Calculated properties

La2PtCu4Ge3 in P-4m2 | r²SCAN | mean atoms-in-molecules (AIM) charge on La 1.59 e | mean atoms-in-molecules (AIM) charge on Pt -0.96 e | mean atoms-in-molecules (AIM) charge on Cu -0.18 e | mean atoms-in-molecules (AIM) charge on Ge -0.50 e
Ba2AgZn4Ga3 in P-4m2 | r²SCAN | hyperbolic bandwidth 0.00 eV | mean interband ε″ (800–2500 nm) 37
Nb4SnC2Sb in P-6m2 | r²SCAN | CIELAB lightness 77 | CIELAB a* 0.00 | yellowness (b*) 3 | CIELAB chroma 4
RbHgFe2Cl8 in C2/m | r2SCAN+U+rVV10 | mean atoms-in-molecules (AIM) charge on Rb 0.89 e | mean atoms-in-molecules (AIM) charge on Hg 0.67 e | mean atoms-in-molecules (AIM) charge on Fe 1.59 e | mean atoms-in-molecules (AIM) charge on Cl -0.59 e
SrMg3Zn2 in P6/mmm | r²SCAN | CIELAB lightness 89 | CIELAB a* 3 | yellowness (b*) 2 | CIELAB chroma 3
C2H6MnO6P2 in P-1 | r2SCAN+rVV10 | number of electrons in occupied 3p states per P atom 1.2 | VBM-referenced center of mass of the occupied P 3p partial DOS -6.98 eV | number of electrons in occupied 2p states per O atom 5.0 | VBM-referenced center of mass of the occupied O 2p partial DOS -5.00 eV
Pt3ZnB in R-3m | r²SCAN | interband contribution to ε2 at 0.5 eV 66 | interband contribution to ε2 at 0.75 eV 62 | interband contribution to ε2 at 1 eV 32 | interband contribution to ε2 at 1.25 eV 26 | interband contribution to ε2 at 1.5 eV 26 | interband contribution to ε2 at 2 eV 24
HgPuO4 in P2_1/c | r2SCAN shifted to the HSE06 gap | n(0) 2.18 | high-frequency dielectric constant ε∞ 4.75 | real part of the complex refractive index at 589 nm 2.29 | optical anisotropy Δn in the long-wavelength limit 0.445 | birefringence Δn at 589 nm 0.512 | absorption threshold for vertical transitions at α = 1 μm⁻¹ 2.64 eV
Ca4Al6O12Te in I-43m | r²SCAN | K/G 3.05 | longitudinal sound velocity 6.96 km s⁻¹ | transverse sound velocity 3.33 km s⁻¹ | mean sound velocity vm 3.74 km s⁻¹ | Debye temperature 436 K | minimum lattice thermal conductivity 1.2 W/m·K
bcc indium | r²SCAN | real part of the dielectric function at 633 nm -44 | ε″(633 nm) 12
C28H37N3O9 in P1 | r2SCAN+rVV10 | number of electrons in occupied 2p states per C atom 2.7 | VBM-referenced center of mass of the occupied C 2p partial DOS -5.59 eV | number of electrons in occupied 1s states per H atom 0.6 | VBM-referenced center of mass of the occupied H 1s partial DOS -6.04 eV | number of electrons in occupied 2p states per O atom 4.6 | VBM-referenced center of mass of the occupied O 2p partial DOS -4.67 eV
Tl5Po2Cl in I4/mcm | r2SCAN+rVV10 | principal EFG component Vzz at the Po site 10.8 ×10²¹ V/m² | EFG asymmetry (Po) 0.29 | principal EFG component Vzz at the Cl site 1.22 ×10²¹ V/m² | EFG asymmetry (Cl) 0.00 | Cl quadrupolar coupling constant CQ (absolute value) 2.40 MHz | highest pure quadrupole resonance frequency of chlorine 1.20 MHz
YHf2Ru3 in P4/mmm | r²SCAN | E_form -0.7 eV atom⁻¹
K2UO2F4 in C2/m | r²SCAN | number of electrons in occupied 3p states per K atom 6.0 | VBM-referenced center of mass of the occupied K 3p partial DOS -10.68 eV | number of electrons in occupied 6d states per U atom 1.6 | VBM-referenced center of mass of the occupied U 6d partial DOS -3.06 eV | number of electrons in occupied 5f states per U atom 2.6 | VBM-referenced center of mass of the occupied U 5f partial DOS -1.47 eV
CaYS2 in P6_3/mmc | r²SCAN | E_form -2.3 eV atom⁻¹
BaCoP in Cmce | r²SCAN | Ba-5d N(EF) per eV per Ba atom 0.28 | Co-3d N(EF) per eV per Co atom 0.45 | P-3p N(EF) per eV per P atom 0.18
Sc4Nb2Si3C3 in C2/c | r²SCAN | occupied C 2p band center relative to the Fermi level -3.05 eV
ZrNiRu2B in P4/mmm | r²SCAN | bare conduction-electron plasma energy Ep 3.16 eV | minimum Drude plasma frequency over polarization directions 2.20 eV | lowest-energy plasmon 14.36 eV | solar-weighted absorptance of an optically thick sample 47 % | VLT (10 nm film) 16 % | hyperbolic bandwidth 0.02 eV
Y5IrTe4 in I4/mmm | r2SCAN+rVV10 | real part of the dielectric function at 633 nm 6.8 | ε″(633 nm) 3.8
C9H12N2O4 in P2_1 | r2SCAN+rVV10 shifted to the HSE06 gap | n (λ = 589 nm, E at 23° to c) 1.77 | index of refraction along b at a wavelength of 589 nm 1.82 | 589 nm refractive index along an indicatrix axis inclined at 27° to a 1.87
SrY2Pt9 in R-3m | r²SCAN | E_form -0.9 eV atom⁻¹
Hg2ZrS2 in P-3m1 | r2SCAN+rVV10 shifted to the HSE06 gap | refractive index at 589 nm (E ⊥ c) 4.27 | nc(589 nm) 3.41
ZrRh2Si2 in P21/m | r²SCAN | elastic stiffness C44 93.1 GPa | elastic stiffness C55 74.6 GPa | elastic stiffness C66 57.3 GPa | elastic stiffness C15 24.5 GPa | elastic stiffness C25 -14.8 GPa | elastic stiffness C35 3.9 GPa
Zr2O in P4_2/mnm | r²SCAN | number of electrons in occupied 4d states per Zr atom 2.9 | occupied Zr 4d band center relative to the Fermi level -2.18 eV | number of electrons in occupied 2p states per O atom 4.8 | occupied O 2p band center relative to the Fermi level -7.28 eV